Calculated properties

Crystal  Case  Functional  Shortest C–S bond length, q = +2 [Å]  Δr(C) from the lattice site, q = +2 [Å]
galena (PbS)  C_S  r2SCAN+rVV10  1.67  2.04